Calculated properties

Calculations on CHCCHCCCH adsorbed on Ru(10-11) with RPBE//rev-vdW-DF2 (remark: the same calculation in rev-vdW-DF2 missed its lab check) yield an energy of formation from CH$_{4}$(g) and H$_{2}$(g) of 7.46 eV.